{"formula": "amorphous HfO2 with 6.7 OH per nm²", "case": "reaction [C6H5N]H* + ZnEt2 → [C6H5N]ZnEt* + C2H6 (ZnEt2 = diethylzinc) at a full inhibitor layer of aniline (bound by aniline + OH* → C6H6N* + H2O; 4.2 per nm²), 1.19 nm² cell, gas at 10 Pa", "xc": "transition-state theory on HSE06-D3(BJ)//r²SCAN+rVV10", "remark": "not checked against measurements; one patch of a glass that a learned potential made; with estimated vibrations", "log10 of the net rate per site in s⁻¹, ignoring competing reactions (150 °C)": -16.3, "log10 of the net rate per site in s⁻¹, ignoring competing reactions (250 °C)": -13.6, "log10 of the net rate per site in s⁻¹, ignoring competing reactions (350 °C)": -11.7}
{"formula": "bare (0001) face of ruthenium", "case": "reaction [C4H9S]* + Al(iBu)3 → iBu* + [C4H9S]Al(iBu)2 (Al(iBu)3 = triisobutylaluminium) at a full inhibitor layer of butanethiol (bound by BuSH → C4H9S* + ½ H2; 5.7 per nm²), cell footprint 1.57 nm²", "xc": "optB88-vdW//r²SCAN+rVV10", "remark": "not checked against measurements; a surface atom is drawn up, over an unknown barrier; an inhibitor lifts off the surface, over an unknown barrier; from a constrained structure, not a true saddle", "transition-state energy (relative to the separated reactants) [eV]": 4.16, "activation barrier (from the adsorbed state) [eV]": 5.14}
{"formula": "methylated amorphous SiO2 as a model for SiOCH, with 2.8 Si–CH3 nm⁻² and 1.4 OH nm⁻²", "case": "reaction O-[C3H9Si]* + Co(iPr-amd)2 → O-Co(iPr-amd)* + [C3H9Si]iPr-amd (Co(iPr-amd)2 = bis(N,N'-diisopropylacetamidinato)cobalt) at a full inhibitor layer of (dimethylamino)trimethylsilane (bound by SiMe3(NMe2) + H* → SiC3H9* + C2H7N; 0.7 per nm²), 1.45 nm² periodic slab, gas held at 10 Pa", "xc": "transition-state theory on rev-vdW-DF2//r²SCAN+rVV10", "remark": "not checked against measurements; one patch of a glass that a learned potential made; the slab may have a lower form; with estimated vibrations", "log10 of the rate constant of the reaction from the adsorbed state in s⁻¹ (250 °C)": -11.7}
{"formula": "non-crystalline Al2O3 with 7.2 surface OH groups per square nanometer", "case": "reaction acetone → acetone* (bound by its C and its O, with one of the surface's OH pulled off it and onto the C in the product's settled form), cell footprint 1.11 nm²", "xc": "r²SCAN+rVV10", "remark": "one patch of a glass that a learned potential made; the slab has a lower form", "C-O distance at the transition state (a bond that the reaction forms) [Å]": 1.92, "O-Al distance at the transition state (a bond that the reaction forms) [Å]": 1.94, "lower bound on the transition state's imaginary frequency [cm-1]": 184, "zero-point correction to the transition-state energy (relative to the separated reactants) [eV]": 0.09}
{"formula": "bare (110) face of tungsten", "case": "WOCl4 adsorbed on a full inhibitor layer of (dimethylamino)trimethylsilane (bound by SiMe3(NMe2) → SiC5H14N* + ½ H2; 2.0 per nm²), less one molecule per cell,, cell footprint 1.48 nm²", "xc": "optB88-vdW//r²SCAN+rVV10", "remark": "not checked against measurements", "molecular adsorption energy (negative if bound) [eV]": -4.18}
{"formula": "amorphous Si3N4 with 4.3×10¹⁴ cm⁻² NH2 and 4.3×10¹⁴ cm⁻² NH", "case": "bis(cyclopentadienyl)dihydridomolybdenum adsorbed on a full inhibitor layer of acetic acid (bound by AcOH + NH2* → C2H3O2* + NH3; 4.3 per nm²), less one molecule per cell,, cell footprint 1.16 nm²", "xc": "r²SCAN+rVV10", "remark": "one patch of a glass that a learned potential made; the slab has a lower form", "shortest distance from the molecule's H to an inhibitor's O [Å]": 2.46, "height of the precursor's Mo above the undisturbed layer's top heavy atom [Å]": 0.9, "net Bader charge of the adsorbed molecule [e]": 0.02}
{"formula": "amorphous MoO3 surface bearing 4.1 OH groups per square nanometer, a model of the native oxide on Mo metal", "case": "reaction O-H* + MoCl5 → O-MoCl4* + HCl at a full inhibitor layer of bis(dimethylamino)dimethylsilane (bound by SiMe2(NMe2)2 + H* → SiC4H12N* + C2H7N; 2.0 per nm²), 1.46 nm² periodic slab, gas held at 10 Pa", "xc": "transition-state theory on r²SCAN+rVV10", "remark": "not checked against measurements; a structure isn't fully relaxed; from a constrained structure, not a true saddle; its electronic state is in doubt; one patch of a glass that a learned potential made; with estimated vibrations", "log10 of the net rate per site in s⁻¹, ignoring competing reactions (250 °C)": 1.3, "log10 of the net rate per site in s⁻¹, ignoring competing reactions (400 °C)": 0.9, "log10 of the net rate per site in s⁻¹, ignoring competing reactions (550 °C)": 0.7}
{"formula": "amorphous WO3 with 4.1 OH per nm² (a model of tungsten's native oxide), carrying the product of O-H* + Mo(NtBu)2(NMe2)2 → O-Mo(NtBu)2(NMe2)* + HNMe2", "case": "reaction Mo(NtBu)2(NMe2)* + H2 → MoH(NtBu)(NHtBu)(NMe2)*, 1.46 nm² periodic slab, gas held at 10 Pa", "xc": "transition-state theory on r²SCAN+rVV10", "remark": "not checked against measurements; one patch of a glass that a learned potential made; the precursor's own reaction is doubtful; with estimated vibrations", "log10 of the prefactor of the reaction from the adsorbed state in s⁻¹ (250 °C)": 10.7, "log10 of the rate constant of the reaction from the adsorbed state in s⁻¹ (250 °C)": -4.6}